DFT results

According to r²SCAN molecular dynamics, one impact of a neutral 5 eV H atom on bare (0001) surface of β-Si$_{3}$N$_{4}$ in a reconstructed form (incident along the normal, on a line that passes 1.78 Å from N 0.8 Å below the top and 0.46 Å from Si 1.9 Å below the top, slab at 0 K, depths below the host's highest atom, negative above it) (remark: one trajectory, not a mean) has a projectile KE after 12.6 fs of 4.05 eV, a projectile KE after 14.8 fs of 4.46 eV, a projectile KE after 16.9 fs of 4.59 eV, a projectile KE after 19 fs of 4.58 eV, a projectile KE after 23.3 fs of 4.55 eV and a projectile KE after 25.4 fs of 4.54 eV.
According to r²SCAN molecular dynamics, one impact of a neutral 35 eV Ar atom on bare Cu(111) slab (incident along the normal, aimed at a point 0.1 Å from the middle of the widest gap between the top atoms, on a line that passes 1.36 Å from Cu at the top and 1.47 Å from Cu at the top, slab at 0 K, depths below the host's highest atom, negative above it) (remark: one trajectory, not a mean) has a projectile KE after 1 fs of 35.03 eV, a projectile KE after 6 fs of 34.93 eV, a projectile KE after 11 fs of 34.55 eV, a projectile KE after 16.1 fs of 32.97 eV, a projectile KE after 21.4 fs of 27.19 eV and a projectile KE after 26.3 fs of 15.94 eV.
According to r²SCAN molecular dynamics, one impact of a neutral 25 eV Ar atom on WSe$_{2}$ in the monolayer limit (incident along the normal, aimed at a point 0.1 Å from the middle of the widest gap between the top atoms, on a line that passes 1.81 Å from Se at the top and 1.94 Å from Se at the top, slab at 0 K, depths below the host's highest atom, negative above it) (remark: one trajectory, not a mean) has a projectile KE after 38.2 fs of 4.01 eV, a projectile KE after 81.4 fs of 0.35 eV, a projectile KE after 114.5 fs of 1.45 eV, a projectile KE after 135.7 fs of 2.92 eV, a projectile KE after 165.3 fs of 4.82 eV and a projectile KE after 178.7 fs of 4.89 eV.